Computed values

Ba2LaAgTi4O12 [I4/mmm]
functional: HSE06
formation energy: -3.0 eV per atom